First-principles data

Crystal; Symmetry; System; Theory; r2SCAN electron-phonon coupling constant λ including any spin-orbit correction
CaZr2MoIn2; P4/mmm; spin-orbit: if heavy; linear response in r²SCAN; 0.55
LaRuRh2Si2; Imma; spin-orbit: if heavy; linear response in r²SCAN; 0.42
Rb3Ag; C2/m; spin-orbit: if heavy; linear response in r²SCAN; 0.18
Rb3KBa2Cu2; P3m1; spin-orbit: if heavy; linear response in r²SCAN; 0.20
perovskite LiNiH3; -; spin-orbit: if heavy; linear response in r²SCAN; 0.27
La5Pd4S; Immm; spin-orbit: if heavy; linear response in r²SCAN; 0.59
BaMgBe4; P6/mmm; spin-orbit: if heavy; linear response in r²SCAN; 0.57
Sc3Rh4Al; P4/nmm; -; linear response in r²SCAN; 0.08